First-principles data

r²SCAN run on LaScB2O6 [R-3], yttrium-for-lanthanum substitution, site fraction 1/4 finished: unit-cell parameter a = 4.949 angstrom, cell length c = 16.41 angstrom, mean dopant–neighbour distance over the 6 closest atoms = 2.344 angstrom, volume change per atom = -1.841 %
vdW-DF2 run on Sc2Ti2Ge2N [I4/mmm] finished: mean density of states in a window of roughly ±0.2 eV centred on EF = 0.811 states/eV per atom
r²SCAN run on Sc5As4Se [Immm], neutral scandium monovacancy (site 1 of 3), 30-atom simulation cell finished: avg. 1NN radial relaxation around the defect (+ outward, − inward) = 0.015 angstrom, displacement d_max of the most displaced host atom = 0.062 angstrom
PET-OMat-S (machine-learned potential) run on Hf2CSb [R-3m], phosphorus-for-carbon substitution, site fraction 1/7 finished: substitutional energy = -0.01 eV
r²SCAN run on LaPt2Al3 [P6/mmm] finished: mean density of states in a window of roughly ±0.4 eV centred on EF = 0.495 states/eV per atom
r²SCAN run on Sr2Ir [Fm-3m], (110) surface plane, 7.6-Å-thick slab finished: mean density of states in a window of roughly ±0.2 eV centred on EF = 0.793 states/eV per atom
PBE0 run on LaAuS2 [C2/m] finished: calculated largest energy gap near the Fermi level = 3.223 eV, calculated occupied-unoccupied gap = 3.223 eV
DFT-LDA run on Cd2HgSTe2 [I-4m2] finished: K0 = 55 GPa
HSE12 run on Hf2NiZnN [P4/nmm], (100) surface, 11.9 Å film finished: E_vac − EF = 3.72 eV
r²SCAN run on ordered In0.75Ga0.25N [I-42m] finished: unit-cell parameter a = 4.883 angstrom, cell length c = 9.720 angstrom, calculated density = 6.737 g/cm^3, avg. NN distance rNN = 2.041 angstrom, mean In–neighbor distance (4 nearest neighbors) = 2.163 angstrom
GGA-PBEsol run on pyrochlore gadolinium titanate, vanadium-for-titanium substitution, site fraction 1/8 finished: unit-cell parameter a = 10.11 angstrom, mean dopant–neighbour distance over the 6 closest atoms = 1.934 angstrom, volume change per atom = -0.349 %
r²SCAN run on HfTiCo2Cu2Al2 [P-4m2], neutral Al vacancy (8-fold site), 32-atom cell finished: mean density of states in a window of roughly ±0.4 eV centred on EF = 0.690 states/eV per atom
GGA-PBEsol run on CoPbO6At [P312], neutral fluorine interstitial, 27-atom simulation cell finished: calculated largest energy gap near the Fermi level = 0.308 eV, calculated occupied-unoccupied gap = 0.000 eV
SevenNet-l3i5 (machine-learned potential) run on UPb2TeO8 [P2_1/c], neutral oxygen monovacancy (site 1 of 4), vs. pure elements, 24 atoms/cell finished: energy of formation = 2.63 eV
GGA-PBEsol run on MAX-phase niobium gallium carbide, zirconium-for-niobium substitution, site fraction 1/16 finished: substitutional energy = -0.40 eV
PET-OMat-S (machine-learned potential) run on IrCu [P4/nmm], (001) surface, 14.0 Å film finished: surface formation energy = 3.21 J/m2
HSE run on ScRuGa [P-62m], neutral gallium on the scandium site, 27-atom simulation cell finished: mean density of states in a window of roughly ±0.4 eV centred on EF = 0.362 states/eV per atom
optPBE-vdW run on Zr3AlN2 [P6_3/mmc], hafnium-for-zirconium substitution (6-fold site), site fraction 1/24 finished: mean density of states in a window of roughly ±0.4 eV centred on EF = 0.450 states/eV per atom
r²SCAN run on Au3In4Sn2 [P-3m1], neutral native tin interstitial, vs. pure elements, 36 atoms/cell finished: energy of formation = 2.23 eV
GGA-PBEsol run on Cr4ZnC2P [P-6m2], (11-20) surface plane, 4.3-Å-thick slab finished: avg. NN distance rNN = 2.016 angstrom, geometric slab thickness excluding atomic radii = 3.568 angstrom, shortest nearest-neighbor distance = 1.870 angstrom
HISS+SOC run on HfPd2Cu [I4/mmm] finished: calculated energy band gap = 0.00 eV
HISS run on Ga2NP [Pmc21], (110) surface, 15.2 Å film finished: VBM depth below vacuum = 5.95 eV
r²SCAN run on ordered YbNi2As1.5P0.5 [Amm2] finished: K0 = 114 GPa
r²SCAN run on Ca2Ir3AuGe4 [P-4m2], neutral germanium monovacancy (site 2 of 3), 40-atom simulation cell finished: avg. 1NN radial relaxation around the defect (+ outward, − inward) = 0.010 angstrom, displacement d_max of the most displaced host atom = 0.088 angstrom
rev-vdW-DF2 run on NbW2MoS8 [Imm2], bismuth-for-tungsten substitution, site fraction 1/4 (remark: doubtful: it includes the strain energy of another functional's geometry) finished: substitutional energy = 6.29 eV
r2SCAN+D3(BJ) run on magnesium selenide [R3m], iodine-for-selenium substitution (site 3 of 3), site fraction 1/12 finished: cell spin magnetic moment = 1 Bohr magnetons, largest local spin magnetic moment μ_spin = 0.030 Bohr magnetons
DFT-LDA run on In8PCAs6 [Amm2], far configuration finished: calculated occupied-unoccupied gap = 0.000 eV
r²SCAN run on CsRb2I3Br6 [C2/m] finished: mean Cs–neighbor distance (8 nearest neighbors) = 3.816 angstrom, mean Rb–neighbor distance (8 nearest neighbors) = 3.748 angstrom
GGA-PBEsol run on BaAgInP2 [C2/m], (100) surface plane, 12.9-Å-thick slab finished: surface formation energy = 0.38 J/m2
GGA-PBEsol run on La6GeP2Te3 [P-1], neutral tellurium monovacancy (site 1 of 2), 36-atom simulation cell finished: mean density of states in a window of roughly ±0.4 eV centred on EF = 0.471 states/eV per atom
r²SCAN run on Ba5Mg4Ga [P4/mmm] (remark: doubtful) finished: mean density of states in a window of roughly ±0.2 eV centred on EF = 0.753 states/eV per atom
HSE run on SrGeF [R-3m], (11-20) surface plane, 4.1-Å-thick slab finished: electron affinity = 2.53 eV